First-principles data

Calculations on Si migration by the vacancy mechanism in ZrN (space group Fm-3m) (on Zr's site, paired with a vacancy of Zr, rich limits set by the pure elements or spontaneous vacancies, ignoring other compounds) with optB86b-vdW on r²SCAN geometries (remark: the same calculation in r2SCAN missed its lab check; diffusion in real samples may be far faster) yield an E$_{a}$ for diffusion, equilibrium c$_{v}$, Zr-rich of 6.45 eV and an E$_{a}$ for diffusion, equilibrium c$_{v}$, N-rich of 3.63 eV. With RPBE on r²SCAN geometries, we obtain for Mg diffusion via vacancies in nickel monoaluminide (space group #221) (Ni sublattice, paired with V_Ni, rich limits at the elemental references or the onset of spontaneous vacancy formation, other compounds not considered) (remark: the same calculation in r2SCAN missed its lab check; an upper bound; diffusion in real samples may be far faster) an E$_{a}$ for diffusion, equilibrium c$_{v}$, Ni-rich of 3.40 eV and an E$_{a}$ for diffusion, equilibrium c$_{v}$, Al-rich of 2.36 eV. With optB86b-vdW on r²SCAN geometries, we obtain for Nb diffusion via vacancies in scandium trialuminide (space group #221) (Al sublattice, paired with V_Al, rich limits at the elemental references or the onset of spontaneous vacancy formation, other compounds not considered) (remark: the same calculation in r2SCAN missed its lab check; sensitive to the numerical settings; diffusion in real samples may be far faster) an E$_{a}$ for diffusion, equilibrium c$_{v}$, Al-rich of 2.64 eV and an E$_{a}$ for diffusion, equilibrium c$_{v}$, Sc-rich of 2.00 eV.